DFT results

SCAN gives SnSi2O6 in C222, orthorhombic (C222-ordered, unlike-pair fraction 33%) (remark: doubtful: it includes the strain energy of another functional's geometry) a total energy with respect to the C222 configuration with 67% unlike-atom pairs of 20.11 meV atom⁻¹.